Simulation summary

tetragonal CuSrGe(110) (space group I4$_1$md, No. 109), 6.1 Å film by HSE06 (remark: doubtful: it includes the strain energy of another functional's geometry) -> surface energy 0.83 J/m2
trigonal CoMn(10$\bar{1}$0) (space group P$\bar{3}$m1, No. 164), 10.6 Å film by MEAM (force field) -> surface energy 1.63 J/m2
rhombohedral SnCdAsSb(11$\bar{2}$0) (space group R3m, No. 160), 6.7 Å film by r²SCAN -> surface energy 0.51 J/m2
orthorhombic AuPtCa$_2$(010) (space group Amm2, No. 38), 7.8 Å film by HSE06 (remark: doubtful: it includes the strain energy of another functional's geometry) -> surface energy 0.86 J/m2
rhombohedral IrLaAs$_2$(11$\bar{2}$0) (space group R$\bar{3}$m, No. 166), 8.1 Å film by PET-OMat-S (machine-learned potential) -> surface energy 0.95 J/m2
tetragonal VWO$_4$(110) (space group I4$_1$md, No. 109), 4.7 Å film by MACE-MPA-0 (machine-learned potential) -> surface energy 1.18 J/m2
tetragonal CuPtSc(110) (space group I4mm, No. 107), 9.5 Å film by PBEsol -> surface energy 1.32 J/m2
rhombohedral Zn$_4$AgAu$_2$(0001) (space group R$\bar{3}$m, No. 166), 13.8 Å film by HSE06 (remark: doubtful: it includes the strain energy of another functional's geometry) -> surface energy 0.85 J/m2
tetragonal Al$_2$Pt$_2$Ba(100) (space group P4/nmm, No. 129), 4.4 Å film by HSE06 (remark: doubtful: it includes the strain energy of another functional's geometry) -> surface energy 0.80 J/m2
tetragonal Ga$_3$CuBa(100) (space group I4mm, No. 107), 6.6 Å film by r²SCAN+D3(BJ)-ATM -> surface energy 0.97 J/m2
RhNbO4 (space group P2/c), (010) surface, 11.4 Å film by r²SCAN+D3(BJ) -> surface energy 1.83 J/m2
Pd3Au (space group I4/mmm), (100) surface, 5.9 Å film by EAM (force field) -> surface energy 1.46 J/m2
trigonal Ni$_3$Pt$_2$Co(10$\bar{1}$0) (space group P$\bar{3}$m1, No. 164), 4.6 Å film by r²SCAN -> surface energy 2.04 J/m2
orthorhombic Ag$_2$Pd(100) (space group Pnma, No. 62), 11.5 Å film by rev-vdW-DF2 (remark: doubtful: it includes the strain energy of another functional's geometry) -> surface energy 1.40 J/m2
rhombohedral sodium azide (NaN$_3$) (space group R$\bar{3}$m, No. 166), (10$\bar{1}$0)-oriented surface, 10.5 Å film by TM (remark: doubtful: it includes the strain energy of another functional's geometry) -> surface energy 0.49 J/m2
tetragonal vanadium monoxide (VO) (space group P4/nmm, No. 129), (001)-oriented surface, 4.5 Å film by LDA+SOC (remark: doubtful: it includes the strain energy of another functional's geometry) -> surface energy 2.16 J/m2
V6Mo (space group C2/m), (100) surface, 8.9 Å film by LDA (remark: doubtful: it includes the strain energy of another functional's geometry) -> surface energy 3.18 J/m2
CaMgGe (space group Pnma), (001) surface, 4.1 Å film by LDA (remark: doubtful: it includes the strain energy of another functional's geometry) -> surface energy 0.82 J/m2
trigonal CoAs$_2$O$_6$(10$\bar{1}$1) (space group P$\bar{3}$1m, No. 162), 9.1 Å film by PBEsol (remark: not the ground state) -> surface energy 0.90 J/m2
Cd5HgO6 (space group C2/m), (010) surface, 15.0 Å film by LDA (remark: doubtful: it includes the strain energy of another functional's geometry) -> surface energy 1.53 J/m2
Pt2PdB (space group Cmcm), (100) surface, 6.7 Å film by LDA (remark: doubtful: it includes the strain energy of another functional's geometry) -> surface energy 2.12 J/m2
hexagonal Ga$_3$Pd$_2$Y$_3$Ge(10$\bar{1}$0) (space group P$\bar{6}$2m, No. 189), 12.7 Å film by r²SCAN -> surface energy 1.38 J/m2
tetragonal Al$_2$Ag$_2$Sr(100) (space group I4/mmm, No. 139), 4.3 Å film by rev-vdW-DF2 (remark: doubtful: it includes the strain energy of another functional's geometry) -> surface energy 1.01 J/m2
RhCu2In (space group I-4m2), (100) surface, 5.8 Å film by PBEsol -> surface energy 1.62 J/m2